Calculated properties

MgMoN2(10-12) grown on monoclinic Ga2O3(100)
functional: r2SCAN+rVV10 with HSE06 band edges
hole barrier from MgMoN2 into Ga2O3: 3.88 eV
electron barrier from Ga2O3 into MgMoN2: 0.996 eV

WSe2(0001) grown on AgCoO2(0001)
functional: r2SCAN+rVV10 with HSE06 band edges
hole barrier from WSe2 into AgCoO2: 0.169 eV
electron barrier from AgCoO2 into WSe2: -1.21 eV